Simulation summary

We ran hybrid DFT (HSE06) on Hf-site Nb adjacent to F at an interstitial site (Nb<sub>Hf</sub>–F<sub>i</sub>) in m-HfO<sub>2</sub> (charge -2, spin 1, about C1 symmetry, nucleus: Hf with 7 O at 2.07 to 2.23 Å, 3.47 Å from the atom with the most spin) (remark: hardly checked against measurements for such a metal; the isotropic part lacks core polarization) and found that its ¹⁷⁷Hf Fermi contact hyperfine interaction is 6.20 MHz and its dipolar ¹⁷⁷Hf hyperfine coupling constant T (A∥ = a<sub>iso</sub> + 2T) is 0.22 MHz.